First-principles data

LAK on r2SCAN geometries run on amorphous InGaZnO4, O atom (bonded to 2 In and 2 Zn; 3.78 Å from the defect) at interstitial H (charge -1; as H on metal; nearest metals Ga at 1.6 Å, Zn at 1.8 Å, Zn at 2.9 Å, Zn at 3.2 Å and Zn at 3.3 Å) (remark: such values missed their lab check; a learned potential made the glass; the structure isn't a minimum in HSE06; usually not the lowest form at this charge; the sign means little, as η is near 1) finished: C_Q(¹⁷O) = -1.75 MHz
r2SCAN with semicore states run on amorphous oxide with a metal composition of In:Ga:Zn = 1:1:2, O atom (bonded to 2 In and 1 Zn at 1.95 to 2.18 Å), non-defective cell, melt-quench realization 5 (remark: such values missed their lab check; a learned potential made the glass) finished: C_Q(¹⁷O) = 4.79 MHz
LAK on r2SCAN geometries run on amorphous oxide with a metal composition of In:Ga:Zn = 2:1:1, O atom (bonded to 2 In and 1 Zn at 1.88 to 2.19 Å), non-defective cell, melt-quench realization 4 (remark: such values missed their lab check; a learned potential made the glass) finished: C_Q(¹⁷O) = 4.59 MHz
HSE06 on r2SCAN geometries run on amorphous oxide with a metal composition of In:Ga:Zn = 3:1:1, O atom (bonded to 2 In and 1 Ga; 3.70 Å from the defect) at interstitial H (charge -1; as a hydroxyl; nearest metals In at 2.7 Å, In at 2.7 Å, In at 2.9 Å, In at 3.0 Å and Ga at 3.0 Å) (remark: such values missed their lab check; a learned potential made the glass; metals trap two of the electrons, and in HSE06 such forms are almost never as stable as charge +1) finished: C_Q(¹⁷O) = 5.62 MHz
DFT-r2SCAN run on amorphous InZnO_x (In/Zn = 1/3), O atom (bonded to 1 In and 3 Zn; 3.19 Å from the defect) at an O vacancy holding two H (charge +2; as one H on metal and a hydroxyl; the missing O was bonded to 1 In and 3 Zn; nearest metals Zn at 1.9 Å, Zn at 1.9 Å, In at 2.4 Å, Zn at 2.5 Å and Zn at 3.0 Å) (remark: such values missed their lab check; a learned potential made the glass) finished: C_Q(¹⁷O) = 1.60 MHz, asymmetry parameter η of the electric field gradient tensor = 0.67
LAK on r2SCAN geometries run on amorphous InZnO_x (In/Zn = 1/1), O atom (bonded to 3 In and 1 Zn at 1.91 to 2.26 Å), non-defective cell, melt-quench realization 4 (remark: such values missed their lab check; a learned potential made the glass) finished: C_Q(¹⁷O) = 2.05 MHz
DFT-r2SCAN run on amorphous oxide with a metal composition of In:Ga:Zn = 3:1:2, O atom (bonded to 2 In and 1 Ga; 2.58 Å from the defect) at an O vacancy holding two H (charge 0; as two H on metals; the missing O was bonded to 2 In, 1 Ga and 1 Zn; nearest metals In at 2.1 Å, In at 2.1 Å, Ga at 2.3 Å, Zn at 2.8 Å and Ga at 3.3 Å) (remark: such values missed their lab check; a learned potential made the glass; includes a lasting rearrangement of the glass) finished: C_Q(¹⁷O) = 5.48 MHz, asymmetry parameter η of the electric field gradient tensor = 0.43
LAK on r2SCAN geometries run on amorphous InZnO_x (In/Zn = 2/1), O atom (bonded to 1 In and 3 Zn; 3.85 Å from the defect) at interstitial H (charge +1; as a hydroxyl; nearest metals Zn at 2.3 Å, In at 2.6 Å, In at 2.6 Å, Zn at 2.6 Å and In at 2.9 Å) (remark: such values missed their lab check; a learned potential made the glass) finished: C_Q(¹⁷O) = -2.60 MHz
DFT-r2SCAN run on amorphous InGaO_x (In/Ga = 2/1), O atom (bonded to 2 In and 2 Ga; 2.91 Å from the defect) at interstitial H (charge +1; as a hydroxyl; nearest metals Ga at 2.5 Å, Ga at 2.6 Å, Ga at 2.6 Å, In at 2.8 Å and In at 2.9 Å) (remark: such values missed their lab check; a learned potential made the glass) finished: C_Q(¹⁷O) = -2.33 MHz, asymmetry parameter η of the electric field gradient tensor = 0.34
LAK on r2SCAN geometries run on amorphous Ga2O3, O atom (bonded to 3 Ga at 1.88 to 1.91 Å), non-defective cell, melt-quench realization 4 (remark: such values missed their lab check; a learned potential made the glass) finished: C_Q(¹⁷O) = 5.66 MHz
HSE06 on r2SCAN geometries run on amorphous oxide with a metal composition of In:Ga:Zn = 1:2:1, O atom (neighbours Zn at 1.98 Å (which has 5 O), Ga at 2.01 Å (5 O), In at 2.18 Å (5 O), In at 2.25 Å (5 O); 2.79 Å from the defect) at an O vacancy (charge +2; the missing O was bonded to 3 In; nearest metals In at 2.3 Å, In at 2.5 Å, In at 2.7 Å, Ga at 3.3 Å and Ga at 3.9 Å) (remark: such values missed their lab check; a learned potential made the glass) finished: C_Q(¹⁷O) = -1.79 MHz, asymmetry parameter η of the electric field gradient tensor = 0.77
DFT-r2SCAN run on amorphous oxide with a metal composition of In:Ga:Zn = 3:2:1, O atom (bonded to 1 In and 2 Ga; to 2 In and 2 Ga without the defect; 2.13 Å from the defect) at an O vacancy (charge +2; the missing O was bonded to 2 In and 1 Ga; nearest metals In at 2.2 Å, Ga at 2.3 Å, In at 2.6 Å, In at 3.0 Å and Ga at 3.4 Å) (remark: such values missed their lab check; a learned potential made the glass) finished: C_Q(¹⁷O) = 4.83 MHz, asymmetry parameter η of the electric field gradient tensor = 0.39
LAK on r2SCAN geometries run on amorphous oxide with a metal composition of In:Ga:Zn = 2:2:1, O atom (bonded to 2 In and 1 Zn at 1.93 to 2.06 Å), non-defective cell, melt-quench realization 6 (remark: such values missed their lab check; a learned potential made the glass; the sign means little, as η is near 1) finished: C_Q(¹⁷O) = -4.00 MHz
DFT-r2SCAN run on amorphous In-Ga-Zn oxide (In:Ga:Zn = 4:1:1), O atom (bonded to 1 In and 2 Ga; 3.94 Å from the defect) at an O vacancy (charge +2; the missing O was bonded to 2 In and 2 Zn; nearest metals In at 2.0 Å, Zn at 2.4 Å, In at 2.7 Å, Zn at 2.8 Å and In at 3.4 Å) (remark: such values missed their lab check; a learned potential made the glass; includes a lasting rearrangement of the glass) finished: C_Q(¹⁷O) = 4.91 MHz, asymmetry parameter η of the electric field gradient tensor = 0.79
LAK on r2SCAN geometries run on amorphous InGaO_x (In/Ga = 1/5), O atom (bonded to 1 In and 2 Ga; 3.43 Å from the defect) at interstitial H (charge +1; as a hydroxyl; nearest metals Ga at 2.3 Å, Ga at 2.6 Å, Ga at 2.6 Å, Ga at 2.7 Å and Ga at 2.9 Å) (remark: such values missed their lab check; a learned potential made the glass) finished: C_Q(¹⁷O) = 5.21 MHz
HSE06 on r2SCAN geometries run on amorphous oxide with a metal composition of In:Ga:Zn = 10:1:1, O atom (bonded to 4 In; 3.02 Å from the defect) (the lower in coupling of 2 such) at an O vacancy (charge +2; the missing O was bonded to 4 In; nearest metals In at 2.1 Å, In at 2.3 Å, In at 2.7 Å, In at 2.9 Å and In at 3.2 Å) (remark: such values missed their lab check; a learned potential made the glass) finished: C_Q(¹⁷O) = -2.70 MHz